| Crystal | Space group | Functional | Result |
|---|---|---|---|
| Au2SiTe4 | I-42m, no. 121 | r²SCAN+rVV10 | states at Fermi level with spin-orbit coupling 0.50 per eV per atom |
| Bi3GaO6 | P2_1/c, no. 14 | DFT-r2SCAN | mean electron effective mass 0.91 m_e |